DFT results

[DFT-r2SCAN] YSeO3F (space group P21/m, No. 11), (0 1 0)-oriented surface, slab thickness = 7.0 Å: electron affinity = 2.20 eV
[MS1] ordered Bi2S2.5Se0.5 (space group C2/m, No. 12), (0 1 0)-oriented surface, slab thickness = 6.1 Å: electron affinity = 4.55 eV
[DFT-PBEsol] Ba3RhC3N3 (space group P63/m, No. 176), (0001)-oriented surface, slab thickness = 5.7 Å: electron affinity = 1.70 eV
[HISS] TcP3 (space group Pnma, No. 62), (0 1 0)-oriented surface, slab thickness = 4.6 Å: electron affinity = 3.75 eV